Calculations on ordered Ta0.5Nb1.5O5 in Pm with LDA yield a calculated Eg of 2.6 eV.

Calculations on TaNSe in P4/nmm with r2SCAN yield a calculated Eg of 0.0 eV.